Task: estimate the HSE06 result for the monoclinic BeSiAsP (0 0 1) surface in Cc (terminated by half a plane of BeSi, with AsP beneath, from the bulk band edges).
Answer: electron affinity χ 3.48 eV

Q: What does HSE06 give for the monoclinic Ca₂W₃O₈ (2 2 3̄) surface in Cm (terminated by Ca₂WO₄ (out of Ca₂W₃O₈), with Ca₂W₃O₈ beneath, from the bulk band edges)?
A: The electron affinity χ is 2.14 eV.

Task: estimate the r²SCAN result for the (1 0 0) facet of triclinic barium oxalate (BaC₂O₄) in P1̄ (Ba-terminated, with 2 O beneath, from the bulk band edges).
Answer: electron affinity χ 2.13 eV

Task: estimate the r²SCAN+rVV10 result for the monoclinic C₁₆H₁₂CoN₆S₂ (1 1 0) surface in C2/c (S-terminated, with H and CH₂ beneath, from the bulk band edges).
Answer: electron affinity χ 4.19 eV

Q: What does HSE06 give for the (111) surface of Cs3PuO4(OH)2·3H2O in C2/c (ending in H (out of OH) over O (out of OH), H (out of OH), CsH, H, O (out of OH) and H, from the bulk band edges)?
A: The electron affinity χ is 1.94 eV.

Task: estimate the r²SCAN+rVV10 result for the rhombohedral C₁₂H₂₄INaO₆ (011̄2) surface in R3̄ (terminated by 2 H (out of H₃C), with H (out of H₂C₂O), C, C (out of HC), H and NaO₂I beneath, from the bulk band edges).
Answer: electron affinity χ 0.04 eV

Task: estimate the HSE06 result for the (1 0 1̄) facet of monoclinic sodium tetrahydroxozincate (Na₂Zn(OH)₄) in P2₁/c (NaO-terminated, with H beneath, from the bulk band edges).
Answer: electron affinity χ 1.29 eV

Task: estimate the r²SCAN+rVV10 result for the (0001) surface of Bi2S3 in R-3m (ending in S over Bi, from the bulk band edges).
Answer: electron affinity χ 5.32 eV

Task: estimate the r²SCAN result for the (100) surface of KAu(SO4)2 in C2/c (ending in O over S, O and O, from the bulk band edges).
Answer: electron affinity χ 7.20 eV

Task: estimate the HSE06 result for the monoclinic Mg₂NiTa₂O₈ (1 1 0) surface in C2/c (O-terminated, with O beneath, from the bulk band edges).
Answer: electron affinity χ 2.88 eV

Q: What does r²SCAN+U+rVV10 give for the hexagonal Cs₃Cr₂Br₉ (0001) surface in P6₃/mmc (Cs-terminated, with 3 Br beneath, from the bulk band edges)?
A: The electron affinity χ is 4.29 eV.

Task: estimate the r²SCAN result for the (11-22) surface of BaPdWO6 in P312 (ending in O over 2 O, from the bulk band edges).
Answer: electron affinity χ 4.68 eV